Computed values

Calculations on an O atom (bonded to 2 In and 1 Ga; 3.31 Å from the defect) at an O vacancy (charge 0; the missing O was bonded to 1 In and 2 Ga; nearest metals Ga at 1.9 Å, In at 2.2 Å, Ga at 3.0 Å, In at 3.0 Å and Zn at 3.5 Å) in amorphous-phase InGaZnO4 with r2SCAN meta-GGA (remark: such values missed their lab check; a learned potential made the glass; includes a lasting rearrangement of the glass) yield a nuclear quadrupole coupling constant C_Q of ¹⁷O of 5.04 MHz and a η (EFG) of 0.37.